Computed values

According to RPBE on rescaled PBEsol geometries, the Al impurity on the (111) surface of Co (space group Fm-3m) (Al adsorbed against a close-packed step (type B, triangular microfacet), adatom spacing 7.3 Å along the step, unreconstructed vicinal (332) with 11.3 Å terraces) has a magnetic moment on the Al atom of 0.0 Bohr magnetons.